{"compound": "HfAg3NaS4", "space_group": "P-43m", "method": "DFT-r2SCAN", "formation energy [eV per atom]": -0.90}
{"compound": "W2TiS6", "space_group": "P-6m2", "method": "r2SCAN+D3(BJ)", "calculated bandgap energy [eV]": 0.00}
{"compound": "PtCePO", "space_group": "P4/nmm", "system": "under 4 GPa", "method": "DFT-r2SCAN", "length of lattice vector a [Å]": 3.966, "unit-cell parameter c [Å]": 8.043, "mass density [g/cm3]": 10.03, "mean NN distance [Å]": 2.375, "shortest P–X distance (X in the first shell) [Å]": 2.423, "maximum first-shell bond length around phosphorus [Å]": 2.423}
{"compound": "Gd4PtHg2Ga", "space_group": "Pmmm", "system": "-2.25% uniaxial strain along [010]", "method": "DFT-PBEsol", "electronic DOS in a window of about ±0.2 eV centered on the Fermi energy [states/eV per atom]": 0.826, "spin polarisation in the vicinity of the Fermi level [%]": 1.15, "maximum local spin moment [Bohr magnetons]": 7.027, "ΔE vs. the undeformed cell [meV atom⁻¹]": 1.634, "uniaxial stress (tension positive) [GPa]": -1.129}